r²SCAN predicts that an O atom (bonded to 1 In and 3 Zn; 3.70 Å from the defect) at interstitial H (charge +1; as a hydroxyl; nearest metals Ga at 2.3 Å, Zn at 2.6 Å, Zn at 2.9 Å, Zn at 3.6 Å and Zn at 3.6 Å) in low-density a-InGaZnO$_4$ (ρ = 5.53 g/cm³) (remark: not checked against measurements; a learned potential made the glass; includes a lasting rearrangement of the glass; without the cell's charged background, about 0.2 eV higher per unit of positive charge; with the core hole its sign may differ) has an O 1s BE shift (initial state only) vs. mean O BE of the defect-free film of -0.04 eV and an initial-state oxygen 1s core-electron binding energy minus that of the same atom without the defect of -0.03 eV.

r²SCAN predicts that an O atom (bonded to 1 In and 2 Zn; 3.11 Å from the defect) at interstitial H (charge -1; as a hydroxyl; nearest metals Zn at 2.2 Å, Zn at 2.3 Å, In at 2.5 Å, Zn at 2.7 Å and Zn at 2.9 Å) in amorphous In-Ga-Zn oxide (In:Ga:Zn = 1:1:4) (remark: not checked against measurements; a learned potential made the glass; metals trap two of the electrons, and in HSE06 such forms are almost never as stable as charge +1; includes a lasting rearrangement of the glass; without the cell's charged background, about 0.2 eV higher per unit of positive charge; with the core hole its sign may differ) has an O 1s BE shift (initial state only) vs. mean O BE of the defect-free film of -0.34 eV and an initial-state oxygen 1s core-electron binding energy minus that of the same atom without the defect of 0.30 eV.

r²SCAN predicts that an O atom (bonded to 1 Ga and 3 Zn; 3.76 Å from the defect) at interstitial H (charge +1; as a hydroxyl; nearest metals Ga at 2.4 Å, In at 2.6 Å, In at 2.6 Å, Zn at 2.7 Å and Zn at 2.9 Å) in amorphous 1:3:6 indium-gallium-zinc oxide (remark: not checked against measurements; a learned potential made the glass; without the cell's charged background, about 0.2 eV higher per unit of positive charge; with the core hole its sign may differ) has an O 1s BE shift (initial state only) vs. mean O BE of the defect-free film of 0.26 eV and an initial-state oxygen 1s core-electron binding energy minus that of the same atom without the defect of 0.06 eV.